Calculated properties

With DFT (r2SCAN), we obtain for SrZrF6 (space group Cmme) a mean Bader charge (Sr) of 1.76 e, a mean Bader charge (Zr) of 2.90 e and a mean Bader charge (F) of -0.78 e. Calculations on strontium chromium oxide (Sr2CrO5) (space group C2/m) with DFT (r2SCAN) yield a formation energy of -2.60 eV per atom. With r²SCAN+U, we obtain for Al1 B2 Fe1 O6 (space group R-3) a hole mass (in the ab plane) of 3.7 m_e and a hole mass (along c) of 7.2 m_e. Calculations on Cs3YAc2Se6 (space group C2/m) with r²SCAN+rVV10 yield a field gradient Vzz (Y) of 0.98 ×10²¹ V/m², a field gradient's asymmetry (Y) of 0.26, a field gradient Vzz (Ac) of 13.0 ×10²¹ V/m² and a field gradient's asymmetry (Ac) of 0.04. With r²SCAN+U, we obtain for cesium zinc molybdenum fluoride (CsZnMoF6) (space group Imma) a site moments (Mo) of 1.73 μB. With DFT (r2SCAN), we obtain for Y2Cu7Al intermetallic (space group P-4m2) a states at the Fermi level per eV per atom of its element (Y 4d) of 0.87, a states at the Fermi level per eV per atom of its element (Cu 3d) of 0.10 and a states at the Fermi level per eV per atom of its element (Al 3p) of 0.61. With DFT (r2SCAN), we obtain for CoSn intermetallic (space group C2/m) a mean Bader basin volume (Co) of 13.3 Å³ and a mean Bader basin volume (Sn) of 19.7 Å³. Calculations on Bi3InSe6 (space group Cmc21) with r²SCAN shifted to the HSE06 gap+SOC yield a calculated onset above band gap of 0.06 eV, an onset of direct absorption at 10 per μm of 1.25 eV, a direct absorption at 589 nm of 50 per μm and an efficiency of an ideal solar cell 0.5 μm thick by direct absorption of 30.8 %. Calculations on MgNiP (space group Pnma) with DFT (r2SCAN) yield an elastic constant (C44) of 84.1 GPa, an elastic constant (C55) of 51.9 GPa and an elastic constant (C66) of 36.6 GPa. Calculations on scandium iridium arsenide (ScIrAs) (space group P-62m) with DFT (r2SCAN) yield a colour CIELAB (L*) of 72, a colour CIELAB (a*) of 2, a colour CIELAB (b*) of 1 and a colour CIELAB (C*) of 2. Calculations on chromium uranium sulfide (Cr6US8) (space group R-3) with DFT (r2SCAN) yield a volume of 18.2 Å³ per atom. Calculations on strontium iron zirconium nitride (SrFeZr2N4) (space group Cmcm) with DFT (r2SCAN) yield a magnetic moment of 0.00 μB per atom. Calculations on Nb12NiAl3 (space group Pmmm) with DFT (r2SCAN) yield a site moments (Ni) of 0.14 μB. Calculations on Ba3Cu2Ga9 intermetallic (space group Immm) with DFT (r2SCAN) yield a reflectance (450 nm) of 62 %, a reflectance (550 nm) of 61 %, a reflectance (633 nm) of 61 % and a reflectance (650 nm) of 60 %. Calculations on KY(CN2)2 (space group Pbcn) with r²SCAN+SOC yield a valence spin splitting of 0.00 meV, a valence spin splitting coefficient α of 0.00 eV Å, a conduction spin splitting of 0.00 meV and a conduction spin splitting coefficient α of 0.00 eV Å. Calculations on CrMn6Ga3 intermetallic (space group P21/m) with DFT (r2SCAN) yield a formation energy of -0.14 eV per atom.